Q: What does r²SCAN+rVV10 give for monoclinic HgGa₂Se₂Te₂ in C2, monoclinic?
A: The hole mass (harmonic mean over directions) is 0.222 m_e.

Q: What does LDA (VWN) give for rhombohedral CaZrO₃ (calcium zirconate) in R3̄c, rhombohedral?
A: The hole mass (harmonic mean over directions) is 0.721 m_e.

Task: estimate the DFT (PBEsol) result for Cs2SnCl3I in I4mm.
Answer: hole mass (harmonic mean over directions) 0.208 m_e, shear modulus (Hill average) 5.91 GPa, Young's modulus (Hill average) 15.65 GPa, elastic constant C11 39.50 GPa and elastic constant C12 6.98 GPa

Task: estimate the DFT (PBEsol) result for tetragonal SrAcAlO₄ in I4mm, tetragonal (remark: doubtful).
Answer: hole mass (harmonic mean over directions) 1.520 m_e

Q: What does r²SCAN+D3(BJ) give for monoclinic BiSb₃S₄Te₂ in Pm, monoclinic?
A: The hole mass (harmonic mean over directions) is 0.491 m_e, the shear modulus (Hill average) is 15.86 GPa, the Young's modulus (Hill average) is 39.71 GPa, the highest zone-centre vibration of the computed cell is 281.5 cm⁻¹ and the Poisson's ratio (Hill average) is 0.252.

Q: What does r2SCAN meta-GGA give for Ra2MgSeO6 in Fm-3m (remark: doubtful)?
A: The hole mass (harmonic mean over directions) is 2.343 m_e.

Q: What does r2SCAN meta-GGA give for tetragonal LuInOSe₂ in P4/nmm, tetragonal (remark: doubtful)?
A: The hole mass (harmonic mean over directions) is 0.812 m_e.

Task: estimate the HISS result for triclinic Ag₂InGaTeSe₃ in P1, triclinic.
Answer: hole mass (harmonic mean over directions) 0.311 m_e, shear modulus (Hill average) 18.03 GPa, Young's modulus (Hill average) 48.44 GPa, highest zone-centre vibration of the computed cell 243.3 cm⁻¹, energy of mixing from Ag2In2TeSe3 and Ag2Ga2TeSe3 in the C2 structure 0.817 meV/atom and Poisson's ratio (Hill average) 0.344

Q: What does PBEsol+D3(BJ) give for monoclinic In₂Se₂S in Cm, monoclinic?
A: The hole mass (harmonic mean over directions) is 0.728 m_e.

Q: What does DFT-LDA give for tetragonal Ba₄SrO₅ in I4/m, tetragonal?
A: The hole mass (harmonic mean over directions) is 0.972 m_e.

Task: estimate the r²SCAN+D3(BJ)-ATM result for rhombohedral CsClF₆ in R3̄, rhombohedral (remark: doubtful).
Answer: hole mass (harmonic mean over directions) 4.304 m_e

Task: estimate the r2SCAN meta-GGA result for monoclinic MgGa₄O₇ in C2/c, monoclinic.
Answer: hole mass (harmonic mean over directions) 1.387 m_e

Task: estimate the r²SCAN+D3(BJ) result for monoclinic BaSr₂Ca₂O₅ in C2/m, monoclinic (remark: doubtful).
Answer: hole mass (harmonic mean over directions) 0.950 m_e

Task: estimate the r2SCAN meta-GGA result for trigonal Na₂RhO₂F in P3̄m1, trigonal (remark: doubtful).
Answer: hole mass (harmonic mean over directions) 8.533 m_e

Task: estimate the r2SCAN meta-GGA result for monoclinic Hf₃Te₂SeH₃I₃ in Cm, monoclinic.
Answer: hole mass (harmonic mean over directions) 0.633 m_e

Task: estimate the HSE06+D3(BJ) result for monoclinic Po₃TeCl₄ in Cm, monoclinic.
Answer: hole mass (harmonic mean over directions) 0.771 m_e, highest zone-centre vibration of the computed cell 284.7 cm⁻¹ and energy of mixing from PoCl and TeCl in the C2/m structure -2.743 meV/atom

Q: What does DFT (PBEsol) give for trigonal YTlGeI₆ in P312, trigonal?
A: The hole mass (harmonic mean over directions) is 2.291 m_e, the shear modulus (Hill average) is 5.67 GPa, the Young's modulus (Hill average) is 15.10 GPa, the elastic constant C11 is 28.70 GPa and the elastic constant C12 is 15.62 GPa.

Task: estimate the TASK result for orthorhombic ScAl₂N₃ in Imm2, orthorhombic.
Answer: hole mass (harmonic mean over directions) 2.120 m_e

Q: What does rVV10 give for tetragonal MgBeSn₂As₄ in I4̄, tetragonal (remark: doubtful: the gap is so narrow that the bands may be inverted)?
A: The hole mass (harmonic mean over directions) is 0.070 m_e.

Q: What does v2-sregTM give for tetragonal CsRbCa₂Bi₂ in P4mm, tetragonal (remark: doubtful)?
A: The hole mass (harmonic mean over directions) is 2.315 m_e.

Q: What does DFT (PBEsol) give for orthorhombic CsLiAg₂Br₄ in I222, orthorhombic?
A: The hole mass (harmonic mean over directions) is 0.726 m_e and the highest zone-centre vibration of the computed cell is 297.2 cm⁻¹.

Task: estimate the HSE06 hybrid DFT result for Ba2GaSbO6 in Fm-3m (remark: doubtful).
Answer: hole mass (harmonic mean over directions) 1.012 m_e

Q: What does DFT (PBEsol) give for CsKGa2S4 in I422?
A: The hole mass (harmonic mean over directions) is 0.699 m_e, the shear modulus (Hill average) is 15.38 GPa, the Young's modulus (Hill average) is 39.07 GPa, the highest zone-centre vibration of the computed cell is 369.2 cm⁻¹, the energy of mixing from KGaS2 and CsGaS2 in the I4/mcm structure is 8.867 meV/atom and the Poisson's ratio (Hill average) is 0.270.

Task: estimate the r2SCAN meta-GGA result for Cs4ZnAs2 in R-3m.
Answer: hole mass (harmonic mean over directions) 1.278 m_e